- 3C-SiC, B-B pair (B_C–B_Si), 3C polytype, charge +1, C3v symmetry, local vibrational mode: the highest of 2, degenerate, in a phonon gap: PBEsol at r2SCAN's lattice (remark: its lab check passed, but had no case like this; may depend on the cell's size and k-points) harmonic wavenumber 676 cm-1
- HfO₂ in No. 29, C-C pair (C_O–C_O), charge +2, at a 4-fold site of O, C1 symmetry, local vibrational mode: the only one, mainly a stretch of C-C: PBEsol at r2SCAN's lattice (remark: its lab check passed, but had no case like this) harmonic wavenumber 1797 cm-1